Calculated properties

- LiTl2VCl5 (Cmc21, no. 36): r²SCAN+U+rVV10 V-site μ_spin magnitude (incl. SOC) 2.50 μB, net spin moment with SOC 3.00 μB per formula unit
- Fe2Pd9Au (P4/mmm, no. 123): DFT-r2SCAN Fe-site μ_spin magnitude (incl. SOC) 3.55 μB, net spin moment with SOC 9.47 μB per formula unit
- YFe6Sn6 (P6/mmm, no. 191): DFT-r2SCAN Fe-site μ_spin magnitude (incl. SOC) 2.73 μB
- Fe2PtAl (P4/mmm): DFT-r2SCAN Fe-site μ_spin magnitude (incl. SOC) 2.87 μB, net spin moment with SOC 5.46 μB per formula unit
- Ti2FeAu (P4/mmm): DFT-r2SCAN Ti-site μ_spin magnitude (incl. SOC) 0.62 μB, Fe-site μ_spin magnitude (incl. SOC) 2.10 μB
- TiNiPtGa (I-4m2, no. 119): DFT-r2SCAN Ti-site μ_spin magnitude (incl. SOC) 0.23 μB, Ni-site μ_spin magnitude (incl. SOC) 0.62 μB, net spin moment with SOC 1.01 μB per formula unit
- EuMg5Sb4 (P-3m1, no. 164): r²SCAN+rVV10 Eu-site μ_spin magnitude (incl. SOC) 6.86 μB, net spin moment with SOC 6.97 μB per formula unit
- TlMoOI4 (C2): r²SCAN+U+rVV10 Mo-site μ_spin magnitude (incl. SOC) 0.49 μB
- Sr2CrOsO6 (R-3): r²SCAN+U Cr-site μ_spin magnitude (incl. SOC) 2.28 μB, Os-site μ_spin magnitude (incl. SOC) 1.23 μB, net spin moment with SOC 0.10 μB per formula unit
- KNiUSe3 (Cmcm, no. 63): r²SCAN+rVV10 Ni-site μ_spin magnitude (incl. SOC) 0.78 μB, U-site μ_spin magnitude (incl. SOC) 1.77 μB, net spin moment with SOC 0.91 μB per formula unit
- Na4Np3TiS8 (R-3m): DFT-r2SCAN Np-site μ_spin magnitude (incl. SOC) 3.41 μB, Ti-site μ_spin magnitude (incl. SOC) 1.08 μB, net spin moment with SOC 12.62 μB per formula unit
- TaNiIrZn (F-43m): DFT-r2SCAN Ni-site μ_spin magnitude (incl. SOC) 0.67 μB
- TiCoPt2 (I4/mmm, no. 139): DFT-r2SCAN Ti-site μ_spin magnitude (incl. SOC) 0.22 μB, Co-site μ_spin magnitude (incl. SOC) 1.93 μB, net spin moment with SOC 1.78 μB per formula unit
- Na2AcNpCl8 (P2/m): r²SCAN+rVV10 Np-site μ_spin magnitude (incl. SOC) 3.63 μB, net spin moment with SOC 3.88 μB per formula unit
- Hf2TiAs3 (P-3m1, no. 164): DFT-r2SCAN Ti-site μ_spin magnitude (incl. SOC) 0.75 μB
- V3Ir4Al8 (Pm-3m, no. 221): DFT-r2SCAN V-site μ_spin magnitude (incl. SOC) 2.07 μB, net spin moment with SOC 7.38 μB per formula unit
- RbPbNpCl6 (P-31c, no. 163): r²SCAN+U Np-site μ_spin magnitude (incl. SOC) 3.58 μB, net spin moment with SOC 3.88 μB per formula unit
- EuSbO2Cl (Cmcm, no. 63): DFT-r2SCAN Eu-site μ_spin magnitude (incl. SOC) 6.73 μB, net spin moment with SOC 6.98 μB per formula unit
- Fe2TcI8 (C2/m): r²SCAN+U+rVV10 Fe-site μ_spin magnitude (incl. SOC) 3.51 μB, Tc-site μ_spin magnitude (incl. SOC) 2.30 μB
- RhSnIrO6 (P42nm): DFT-r2SCAN Ir-site μ_spin magnitude (incl. SOC) 0.48 μB
- HfTaCo2Ir2Zn2 (P-4m2, no. 115): DFT-r2SCAN Co-site μ_spin magnitude (incl. SOC) 1.35 μB
- Cs2TlCuF6 (I4/mmm, no. 139): r²SCAN+U Cu-site μ_spin magnitude (incl. SOC) 0.75 μB
- GdIrBr6 (C2, no. 5): r²SCAN+rVV10 Gd-site μ_spin magnitude (incl. SOC) 6.94 μB, net spin moment with SOC 6.97 μB per formula unit
- MnAu4Zn5 (P4/mmm, no. 123): DFT-r2SCAN Mn-site μ_spin magnitude (incl. SOC) 3.96 μB